## CaCo2O6 (P-31m), +1.5% uniaxial strain parallel to [11-20]
r2SCAN results
remark: doubtful: the cells may differ in a second way, such as a distortion that only some of them made, so their differences needn't come from the stated change
mean distance to the closest neighbouring atom: 1.869 Å
minimum distance from Co to its nearest neighbors: 1.805 Å
maximum distance from Co to its first-shell neighbors: 1.841 Å

## BeZn3Te4 (P-4m2), under biaxial strain of +2.4% in the (100) plane, other dimensions fixed
r2SCAN results
mean distance to the closest neighbouring atom: 2.619 Å
minimum distance from Te to its nearest neighbors: 2.530 Å
maximum distance from Te to its first-shell neighbors: 2.688 Å

## FeSi (Pm-3m), under biaxial strain of +3% in the (001) plane, other dimensions fixed
r2SCAN results
mean distance to the closest neighbouring atom: 2.409 Å
minimum distance from Si to its nearest neighbors: 2.409 Å
maximum distance from Si to its first-shell neighbors: 2.409 Å

## TiO2 (Ibam)
PBEsol results
mean distance to the closest neighbouring atom: 1.805 Å
c lattice constant: 10.07 Å
mean distance between the titanium site and the 4 closest atoms: 1.807 Å